Formula, Symmetry, System, Method, Result
ordered LiIn₀.₅Ga₀.₅SeTe, "P1, #1", -, r²SCAN, conduction-band effective mass 0.18 m0
Te₂PtS₆, "C2/m, #12", uniaxial strain ∥ [010]: +1.5%, PET-MAD-S 1.6+D3(BJ) (machine-learned potential), mean atomic volume 23.2 A^3/atom